r2SCAN predicts that VMo2N3 (Pmn21, no. 31) has a D_calc of 8.29 g cm⁻³, a decomposition energy (negative if stable) of 32 meV/atom, a cohesive energy of 5.83 eV atom⁻¹ and a Fermi-level density of states of 0.26 per eV per atom.
r2SCAN gives MoGa2Si (P1, no. 1) a D_calc of 7.52 g cm⁻³, a decomposition energy (negative if stable) of 154 meV/atom, a cohesive energy of 4.13 eV atom⁻¹ and a Fermi-level density of states of 0.31 per eV per atom.
r2SCAN predicts that LaY2AlO6 (Cmc21, no. 36) has a volume of 13.8 Å^3/atom.
r2SCAN gives Ga2O (I-42d, no. 122) (spin-restricted) a D_calc of 5.83 g cm⁻³, a cohesive energy of 3.64 eV atom⁻¹ and a Fermi-level density of states of 0.046 per eV per atom. In the lab, Ga2O (phase not stated) shows a density of 4.77 g/cm³.
r2SCAN+rVV10 gives Rb7Li5Cd3Mn2Fe2Se14 (C2, no. 5) a maximum local moment m_max of 4.16 μB, a saturation magnetic polarisation J_s of 0.00 T and a ferromagnetic stabilization energy relative to the lowest competing magnetic order of -260 meV per magnetic atom.
PBEsol+DMFT at 600 K with U = 5 eV and a fixed double counting predicts that TcMn2B (I-4) (u: 5.0, double counting: fixed, bands: pbesol, kelvin: 600) has a magnetic-ion share of the DMFT DOS at the gap edge where that share is smaller (0 if gapless or if a wide band sets the gap) of 0.00 %.
r2SCAN gives FePdPt9Cr2Te20 (P3m1, no. 156) a formation enthalpy of -0.36 eV atom⁻¹.
r2SCAN+rVV10 gives MgSn2Sb2 (C2, no. 5) (spin-restricted) a volume of 34.4 Å^3/atom.
r2SCANh predicts that SrFe4O7 (P-31c, no. 163) has a formation enthalpy of -2.06 eV atom⁻¹.
r2SCAN predicts that a MgSc2NbO5N(111) slab (P1, no. 1) has a surface energy per unit area of 1.61 J/m2.
r2SCAN gives AlOsO4 (P-421m) a maximum local moment m_max of 1.20 μB, a saturation magnetic polarisation J_s of 0.00 T and a ferromagnetic stabilization energy relative to the lowest competing magnetic order of -233 meV per magnetic atom.
r2SCAN+rVV10 gives a Fe7Ge(321) slab (Im-3m, no. 229) a surface energy per unit area of 2.70 J/m2.
HSE06 predicts that ScAl(OH)2F4 (Imma, no. 74) has a magnetic moment of 0.00 Bohr magnetons per atom.
r2SCAN gives Mg2V3S5 (C2/c) a maximum local moment m_max of 2.36 μB, a saturation magnetic polarisation J_s of 0.00 T and a ferromagnetic stabilization energy relative to the lowest competing magnetic order of -168 meV per magnetic atom.
r2SCAN+rVV10 predicts that FeTa2Te6 (C2/m, no. 12) has a volume of 27.0 Å^3/atom.
r2SCAN+DMFT at 600 K with U = 5.4 eV and a fixed double counting, paramagnetic gives HfMn2H2 (I-4, no. 82) (u: 5.4, double counting: fixed, bands: r2scan, kelvin: 600) a DMFT-calculated electronic gap of the paramagnet of 0.0 eV, a largest screened local moment along one axis from paramagnetic DMFT of 1.80 μB and a largest equal-time local moment along one axis in DMFT of 2.65 μB.